## tungsten at the Σ5 [001](210) symmetrical tilt grain boundary in fcc rhodium, substitutional at Rh site, 1.24 solute atoms/nm²
r2SCAN results
minimum W-Rh internuclear distance: 2.57 Å
QTAIM (Bader) atomic charge of the W solute: 1.18 e
GB expansion along the plane normal, referenced to the clean GB: 0.01 Å